First-principles data

We ran r2SCAN meta-GGA on a Zn atom (with a share of the trapped electrons; neighbours O at 1.93, 2.05 and 2.20 Å; nearest metal Ga at 2.39 Å; 4.01 Å from the defect) at interstitial H (charge -1; as a hydroxyl; nearest metals Ga at 2.4 Å, Zn at 2.5 Å, Zn at 2.6 Å, In at 2.7 Å and In at 2.8 Å) in a-InGaZnO₄ model prepared by cooling at 3 K/ps (remark: such values missed their lab check; a learned potential made the glass; metals trap two of the electrons, and in HSE06 such forms are almost never as stable as charge +1; includes a lasting rearrangement of the glass) and found that its zinc-67 quadrupolar coupling C_Q is -25.0 MHz and its EFG asymmetry parameter η is 0.78.